Simulation summary

When tetragonal Sn4Zn3RhSr2 in P-4m2 is calculated with r²SCAN, the imaginary part of the dielectric constant due to interband transitions at 3 eV is 11 and the imaginary part of the dielectric constant due to interband transitions at 5 eV is 6.7.
When monoclinic Au2Ag2Ge in C2/m is calculated with r²SCAN, the imaginary part of the dielectric constant due to interband transitions at 3 eV is 9.6 and the imaginary part of the dielectric constant due to interband transitions at 5 eV is 5.2.
We ran r²SCAN on orthorhombic Au5Ca6Ge in Cmmm and found that its imaginary part of the dielectric constant due to interband transitions at 0.5 eV is 36, its imaginary part of the dielectric constant due to interband transitions at 0.75 eV is 68, its imaginary part of the dielectric constant due to interband transitions at 1 eV is 47, its imaginary part of the dielectric constant due to interband transitions at 1.25 eV is 29, its imaginary part of the dielectric constant due to interband transitions at 1.5 eV is 12 and its imaginary part of the dielectric constant due to interband transitions at 2 eV is 6.0.
We ran r²SCAN on tetragonal Au4HfCa in P4/mmm and found that its imaginary part of the dielectric constant due to interband transitions at 3 eV is 9.6 and its imaginary part of the dielectric constant due to interband transitions at 5 eV is 9.8.
When monoclinic AlZn6Pd2 in C2/m is calculated with r²SCAN, the imaginary part of the dielectric constant due to interband transitions at 0.5 eV is 85, the imaginary part of the dielectric constant due to interband transitions at 0.75 eV is 49, the imaginary part of the dielectric constant due to interband transitions at 1 eV is 35, the imaginary part of the dielectric constant due to interband transitions at 1.25 eV is 26, the imaginary part of the dielectric constant due to interband transitions at 1.5 eV is 24 and the imaginary part of the dielectric constant due to interband transitions at 2 eV is 19.
When tetragonal Ga4CuNi in I4/mcm is calculated with r²SCAN, the imaginary part of the dielectric constant due to interband transitions at 0.5 eV is 107, the imaginary part of the dielectric constant due to interband transitions at 0.75 eV is 72, the imaginary part of the dielectric constant due to interband transitions at 1 eV is 45, the imaginary part of the dielectric constant due to interband transitions at 1.25 eV is 29, the imaginary part of the dielectric constant due to interband transitions at 1.5 eV is 21 and the imaginary part of the dielectric constant due to interband transitions at 2 eV is 17.
When tetragonal Au2Pd6Mg in P42/mnm is calculated with r²SCAN, the imaginary part of the dielectric constant due to interband transitions at 0.5 eV is 89, the imaginary part of the dielectric constant due to interband transitions at 0.75 eV is 50, the imaginary part of the dielectric constant due to interband transitions at 1 eV is 37, the imaginary part of the dielectric constant due to interband transitions at 1.25 eV is 30, the imaginary part of the dielectric constant due to interband transitions at 1.5 eV is 24 and the imaginary part of the dielectric constant due to interband transitions at 2 eV is 16.
We ran r²SCAN on monoclinic Au3Pt2Pd2 in C2/m and found that its imaginary part of the dielectric constant due to interband transitions at 3 eV is 10 and its imaginary part of the dielectric constant due to interband transitions at 5 eV is 4.8.
We ran r²SCAN on Mg2Ag8Au in C2/m and found that its imaginary part of the dielectric constant due to interband transitions at 3 eV is 4.7 and its imaginary part of the dielectric constant due to interband transitions at 5 eV is 3.5.
When YRh2Zn2 in P4/mbm is calculated with r²SCAN, the imaginary part of the dielectric constant due to interband transitions at 0.5 eV is 25, the imaginary part of the dielectric constant due to interband transitions at 0.75 eV is 17, the imaginary part of the dielectric constant due to interband transitions at 1 eV is 27, the imaginary part of the dielectric constant due to interband transitions at 1.25 eV is 36, the imaginary part of the dielectric constant due to interband transitions at 1.5 eV is 25 and the imaginary part of the dielectric constant due to interband transitions at 2 eV is 18.
We ran r²SCAN on AuInGa3 in P21/m and found that its imaginary part of the dielectric constant due to interband transitions at 3 eV is 9.3 and its imaginary part of the dielectric constant due to interband transitions at 5 eV is 2.7.
When monoclinic CdNa6Ge2 in C2/m is calculated with r²SCAN, the imaginary part of the dielectric constant due to interband transitions at 0.5 eV is 1.7, the imaginary part of the dielectric constant due to interband transitions at 0.75 eV is 4.6, the imaginary part of the dielectric constant due to interband transitions at 1 eV is 9.0, the imaginary part of the dielectric constant due to interband transitions at 1.25 eV is 18, the imaginary part of the dielectric constant due to interband transitions at 1.5 eV is 30 and the imaginary part of the dielectric constant due to interband transitions at 2 eV is 18.
We ran r²SCAN on orthorhombic CuRh4Ta3 in Pmma and found that its imaginary part of the dielectric constant due to interband transitions at 0.5 eV is 103, its imaginary part of the dielectric constant due to interband transitions at 0.75 eV is 78, its imaginary part of the dielectric constant due to interband transitions at 1 eV is 48, its imaginary part of the dielectric constant due to interband transitions at 1.25 eV is 39, its imaginary part of the dielectric constant due to interband transitions at 1.5 eV is 34 and its imaginary part of the dielectric constant due to interband transitions at 2 eV is 28.
When MgHf4Rh5 in P4/mmm is calculated with r²SCAN, the imaginary part of the dielectric constant due to interband transitions at 0.5 eV is 69, the imaginary part of the dielectric constant due to interband transitions at 0.75 eV is 41, the imaginary part of the dielectric constant due to interband transitions at 1 eV is 29, the imaginary part of the dielectric constant due to interband transitions at 1.25 eV is 19, the imaginary part of the dielectric constant due to interband transitions at 1.5 eV is 18 and the imaginary part of the dielectric constant due to interband transitions at 2 eV is 10.
We ran r²SCAN on CrN in P-6m2 and found that its imaginary part of the dielectric constant due to interband transitions at 0.5 eV is 30, its imaginary part of the dielectric constant due to interband transitions at 0.75 eV is 21, its imaginary part of the dielectric constant due to interband transitions at 1 eV is 26, its imaginary part of the dielectric constant due to interband transitions at 1.25 eV is 18, its imaginary part of the dielectric constant due to interband transitions at 1.5 eV is 16 and its imaginary part of the dielectric constant due to interband transitions at 2 eV is 17.
When orthorhombic La2Te in Cmcm is calculated with r2SCAN+rVV10, the imaginary part of the dielectric constant due to interband transitions at 3 eV is 5.3 and the imaginary part of the dielectric constant due to interband transitions at 5 eV is 7.9.
We ran r²SCAN on orthorhombic TaZrC in Pmmn and found that its imaginary part of the dielectric constant due to interband transitions at 0.5 eV is 47, its imaginary part of the dielectric constant due to interband transitions at 0.75 eV is 29, its imaginary part of the dielectric constant due to interband transitions at 1 eV is 22, its imaginary part of the dielectric constant due to interband transitions at 1.25 eV is 20, its imaginary part of the dielectric constant due to interband transitions at 1.5 eV is 23 and its imaginary part of the dielectric constant due to interband transitions at 2 eV is 23.
When tetragonal PdRh5 in P4/mmm is calculated with r²SCAN, the imaginary part of the dielectric constant due to interband transitions at 3 eV is 15 and the imaginary part of the dielectric constant due to interband transitions at 5 eV is 3.8.
We ran r²SCAN on orthorhombic Cu7Pt5 in C222 and found that its imaginary part of the dielectric constant due to interband transitions at 3 eV is 11 and its imaginary part of the dielectric constant due to interband transitions at 5 eV is 5.2.
We ran r²SCAN on tetragonal PdK4O4 in I4/m and found that its imaginary part of the dielectric constant due to interband transitions at 3 eV is 0.02 and its imaginary part of the dielectric constant due to interband transitions at 5 eV is 0.64.
We ran r²SCAN on hexagonal Sn3Rh6CaSi in P-6m2 and found that its imaginary part of the dielectric constant due to interband transitions at 3 eV is 12 and its imaginary part of the dielectric constant due to interband transitions at 5 eV is 7.4.
When Fe2P-type Pt2Ge in P-62m is calculated with r²SCAN, the imaginary part of the dielectric constant due to interband transitions at 3 eV is 13 and the imaginary part of the dielectric constant due to interband transitions at 5 eV is 9.5.
We ran r2SCAN+rVV10 on hexagonal Ni2Ac2I in P-6m2 and found that its imaginary part of the dielectric constant due to interband transitions at 3 eV is 9.9 and its imaginary part of the dielectric constant due to interband transitions at 5 eV is 6.1.
We ran r²SCAN on cubic RhNiMnMg in F-43m and found that its imaginary part of the dielectric constant due to interband transitions at 0.5 eV is 14, its imaginary part of the dielectric constant due to interband transitions at 0.75 eV is 26, its imaginary part of the dielectric constant due to interband transitions at 1 eV is 33, its imaginary part of the dielectric constant due to interband transitions at 1.25 eV is 33, its imaginary part of the dielectric constant due to interband transitions at 1.5 eV is 25 and its imaginary part of the dielectric constant due to interband transitions at 2 eV is 17.